DFT results

With r2SCAN+U, we obtain for Be$_2$V$_3$F$_{13}$ (beryllium vanadium fluoride) in R$\bar{3}$m a density of 1.93 g/cm3 and an energy above the lowest-energy combination of other phases of 29 meV/atom.
With r²SCAN, we obtain for Sr3Re2O9 in R-3m a density of 7.33 g/cm3, a cohesive energy of the solid of 5.79 eV/atom and a total density of states (TDOS) at E$_F$ of 0.328 per eV per atom.
Calculations on AuCl$_3$IRb$_2$ in Cmmm with r2SCAN+rVV10 yield a density of 4.38 g/cm3, an energy above the lowest-energy combination of other phases of 56 meV/atom and a cohesive energy of the solid of 2.93 eV/atom.
Calculations on KNiAs (potassium nickel arsenide) in Pnma with r²SCAN yield a density of 3.78 g/cm3, an energy above the lowest-energy combination of other phases of 9 meV/atom, a cohesive energy of the solid of 3.23 eV/atom and a total density of states (TDOS) at E$_F$ of 0.41 per eV per atom.
Calculations on CrVO3 in P1 with r2SCAN+rVV10 yield a density of 5.16 g/cm3.
With r2SCAN+rVV10, we obtain for Br$_{12}$Hg$_5$Te$_2$ in P1 a density of 5.85 g/cm3 and a cohesive energy of the solid of 1.85 eV/atom.
Calculations on Sm2Zn17 in R-3m with GGA-PBE yield a density of 7.57 g/cm3, an energy above the lowest-energy combination of other phases of -9 meV/atom and a total density of states (TDOS) at E$_F$ of 0.23 per eV per atom.
With GGA-PBE, we obtain for Ba$_3$BrFeTe$_4$ in I4/mcm a density of 5.42 g/cm3, an energy above the lowest-energy combination of other phases of 111 meV/atom and a cohesive energy of the solid of 3.72 eV/atom.
Calculations on Sc$_3$MnCo$_4$ intermetallic in Im$\bar{3}$m with r²SCAN yield a density of 6.19 g/cm3, a cohesive energy of the solid of 4.51 eV/atom and a total density of states (TDOS) at E$_F$ of 0.493 per eV per atom.
Calculations on VTcF$_6$ (vanadium technetium fluoride) in R$\bar{3}$ with r2SCAN+U yield a density of 4.06 g/cm3 and an energy above the lowest-energy combination of other phases of -10 meV/atom.
With GGA-PBE, we obtain for CuMnF$_6$ (copper manganese fluoride) in P$\bar{1}$ a density of 3.85 g/cm3, an energy above the lowest-energy combination of other phases of -42 meV/atom and a cohesive energy of the solid of 3.82 eV/atom.
With r²SCAN, we obtain for LiCrH2O in Imm2 a density of 2.73 g/cm3, an energy above the lowest-energy combination of other phases of 208 meV/atom and a cohesive energy of the solid of 3.39 eV/atom.
Calculations on Ni3Si in P63/mmc with r²SCAN yield a density of 8.13 g/cm3, an energy above the lowest-energy combination of other phases of 31 meV/atom, a cohesive energy of the solid of 5.06 eV/atom and a total density of states (TDOS) at E$_F$ of 0.49 per eV per atom. Experiment gives Ni3Si (cubic, Pm-3m) a density of 7.87 g/cm³ (calculated from X-ray lattice constants).
With r²SCAN, we obtain for Li$_2$Ni$_3$F$_{12}$ (lithium nickel fluoride) in P2 a density of 3.85 g/cm3, an energy above the lowest-energy combination of other phases of 36 meV/atom and a cohesive energy of the solid of 3.80 eV/atom.
With GGA-PBE, we obtain for huntite-type lanthanum iron borate a density of 4.25 g/cm3, an energy above the lowest-energy combination of other phases of 67 meV/atom and a cohesive energy of the solid of 6.17 eV/atom.
With GGA-PBE, we obtain for BNb$_3$Ni$_3$Si$_2$ in P$\bar{6}$2m a density of 7.46 g/cm3, an energy above the lowest-energy combination of other phases of 169 meV/atom, a cohesive energy of the solid of 6.15 eV/atom and a total density of states (TDOS) at E$_F$ of 1.08 per eV per atom.
With r²SCAN, we obtain for Ca3NpSi4 in Pmm2 a density of 4.17 g/cm3, an energy above the lowest-energy combination of other phases of 29 meV/atom, a cohesive energy of the solid of 4.24 eV/atom and a total density of states (TDOS) at E$_F$ of 0.28 per eV per atom.
Calculations on germanium diarsenide in P$\bar{3}$m1 with r²SCAN yield a density of 6.31 g/cm3, a cohesive energy of the solid of 3.02 eV/atom and a total density of states (TDOS) at E$_F$ of 0.426 per eV per atom.
Calculations on AsCsO$_6$Te in Imma with r²SCAN yield a density of 5.96 g/cm3 and a cohesive energy of the solid of 3.91 eV/atom.
Calculations on F$_2$FeKO in Cm with r2SCAN+U yield a density of 3.84 g/cm3 and an energy above the lowest-energy combination of other phases of 55 meV/atom.
With r2SCAN+U, we obtain for bismuth tungstate in Aea2 a density of 9.23 g/cm3 and an energy above the lowest-energy combination of other phases of -42 meV/atom. As measured, Bi2WO6 (Pca21) has a density of 9.5 g/cm³.
Calculations on magnesium thioaluminate in I$\bar{4}$2m (spin-paired calculation) with r²SCAN yield a density of 2.24 g/cm3 and a cohesive energy of the solid of 4.33 eV/atom.
Calculations on RbF·2H$_2$O in I4mm with r2SCAN+rVV10 yield a density of 2.68 g/cm3 and a cohesive energy of the solid of 3.59 eV/atom.
With r2SCAN+rVV10, we obtain for AuInSe$_2$ (gold indium selenide) in P$\bar{4}$2$_1$m a density of 7.27 g/cm3, an energy above the lowest-energy combination of other phases of 23 meV/atom and a cohesive energy of the solid of 3.39 eV/atom.